Computed values

Calculations on monoclinic AlZnLa in C2/m, no. 12 with HSE06 hybrid DFT (remark: doubtful: it includes the strain energy of another functional's geometry) yield a heat of formation of -0.38 eV atom⁻¹.
Calculations on FeCo2PtN in P4/mmm with rVV10 yield a heat of formation of -0.08 eV atom⁻¹.
Calculations on tetragonal MoV2 in I4/mmm, no. 139 with PET-OMAD-S (machine-learned potential) yield a heat of formation of -0.10 eV atom⁻¹.
With r2SCAN+rVV10, we obtain for monoclinic PdGeSe4 in P2/m, no. 10 a heat of formation of -0.27 eV atom⁻¹.
Calculations on rhombohedral GaIn4PSb4 in R3m, no. 160 with HSE06 hybrid DFT yield a heat of formation of -0.17 eV atom⁻¹.
Calculations on tetragonal Au3Hf2Mg in P4/mmm, no. 123 with DFT-LDA (remark: doubtful: it includes the strain energy of another functional's geometry) yield a heat of formation of -0.53 eV atom⁻¹.
With r2SCAN+D3(BJ), we obtain for CuAl2Se4 in I-42m (remark: doubtful: it includes the strain energy of another functional's geometry) a heat of formation of -0.73 eV atom⁻¹.
Calculations on rhombohedral Zr3Te2Se in R32, no. 155 with optB88-vdW yield a heat of formation of -1.07 eV atom⁻¹.
With PET-OMAD-S (machine-learned potential), we obtain for Hg3NI3 in Pm a heat of formation of 0.01 eV atom⁻¹.
With N12, we obtain for Ag2Pd3Zn in P4/mmm a heat of formation of -0.28 eV atom⁻¹.
Calculations on Pb2MgCrO6 in I4/m with HSE06 hybrid DFT yield a heat of formation of -1.37 eV atom⁻¹.
Calculations on rhombohedral NaGeP in R3m, no. 160 with SCAN yield a heat of formation of -0.36 eV atom⁻¹.
Calculations on Sc2GaAl3P6 in P31m with r2SCAN meta-GGA yield a heat of formation of -0.79 eV atom⁻¹.
Calculations on Zr2VB4 in Immm with r2SCAN meta-GGA yield a heat of formation of -0.72 eV atom⁻¹.
With GGA-PBEsol, we obtain for half-Heusler NiTiSb a heat of formation of -0.54 eV atom⁻¹.
Calculations on monoclinic Ac3KCs2Te6 in C2/m, no. 12 with optB88-vdW yield a heat of formation of -1.57 eV atom⁻¹.